First-principles data

polar o-phase (Pca21) ZrO₂ (101) film with 8 layers of metal ions and vacuum on both sides, polar axis c, in-plane lattice relaxed, with areas as cut, bare, faces named by its polarization as cut / PBEsol on r²SCAN+rVV10 geometries (remark: not checked against measurements) / ΔE_bulk of the parent phase relative to the m-phase (P21/c) 52.3 meV per cation
freestanding nanosheet of polar Pmn2_1-phase HfO₂ with (101) faces and 2 cation layers, indexed on a 3.4 × 5.1 × 3.8 Å cell, bare, faces named by its polarization as cut / one-shot HSE06 on r²SCAN+rVV10 orbitals and geometries (remark: not checked against measurements) / ΔE_bulk of the parent phase relative to the m-phase (P21/c) 136.2 meV per cation